formula & space group & system & theory & result \\
\hline
CaCu5-type YCu5 & - & - & r²SCAN & nearest-neighbour spacing d(Cu–Cu) 2.48 angstrom; nearest-neighbour Y–Cu distance 2.89 angstrom \\
hexagonal La3CuGeSe7 & P63, No. 173 & Ge vacancy & r2SCAN+rVV10 with HSE06 band edges & (2−/4−) defect level above the top of the valence band 1.47 eV; (2−/4−) defect level below the bottom of the conduction band 0.68 eV \\
monoclinic HfZrO4 (HZO) & Pc, No. 7 & La-for-Zr substitution, compositionally ordered alloy & r²SCAN & (0/1−) defect level above the top of the valence band 0.14 eV \\
MgCoP4O12 & C2/c & (001) surface, ending in 2 O over O, from the bulk band edges & HSE06 & electron affinity (EA) 4.3 eV \\